crystal & space group & functional & remark & net magnetic moment [μB per atom] & measured \\
\hline
Zr$_5$Ge$_3$ & No. 193 & r²SCAN+D4 & - & 0.00 & - \\
Ba$_3$Cr$_2$O$_8$ & No. 166 & r²SCAN+D3 & in its own antiferromagnetic order & 0.00 & - \\
monoclinic MoO2 & P21/c & RPBE & - & 0.00 & - \\
BaSm$_2$CuO$_5$ & No. 62 & r²SCAN0 & in its own antiferromagnetic order; 4f moments left out & 0.00 & - \\
calcite-type FeBO3 & R-3c & DFT (LDA) & - & 0.20 & - \\
half-Heusler TiCoSb & - & r²SCAN0 & - & 0.00 & - \\
HoIr & No. 221 & optB88-vdW & 4f moments left out & 0.00 & - \\
thiospinel CuV$_2$S$_4$ & - & rev-vdW-DF2 & in its own antiferromagnetic order & 0.00 & - \\
Ba$_2$GdInTe$_5$ & No. 36 & BEEF-vdW & in its own antiferromagnetic order & 0.00 & - \\
spinel CdCr$_2$Se$_4$ & No. 227 & vdW-DF-cx & - & 0.86 & saturation moment per atom 0.86 μB (spinel, 4.2 K) \\
Eu$_3$In$_2$P$_4$ & No. 58 & AM05 & - & 2.32 & - \\
Th$_3$Si$_2$ & No. 127 & optB86b-vdW & - & 0.00 & - \\
orthorhombic Fe$_7$C$_3$ & No. 62 & revPBE & - & 1.24 & - \\
CoTa$_2$O$_6$ & No. 136 & DFT (PBEsol) & in its own antiferromagnetic order & 0.00 & - \\
YbFe$_2$O$_4$ & No. 166 & r²SCAN+D4 & in its own antiferromagnetic order & 0.00 & - \\
Heusler Mn$_2$VGa & No. 225 & r²SCAN0 & - & 1.29 & saturation moment per atom 0.47 μB (L21, at 4.2 or 5 K) \\